Cd1 Mg2 Se2 Te1 (Imm2) / r²SCAN / rigidity modulus: 16 GPa / E-modulus: 43 GPa
Ga1 Ge1 Ir1 Mg1 Rh2(010) surface (Pnma) / r²SCAN / surface energy: 1.32 J/m²
Y2Zr3N6 (C2/m) / r²SCAN / ΔH_f: -1.84 eV per atom
Al1 Cd2 Li1 Mg2 Te6(101) surface (C222) / HSE06, as a correction to r²SCAN+rVV10 / HSE06 ionization potential of the most stable surface: 6.10 eV / EA (HSE06): 3.40 eV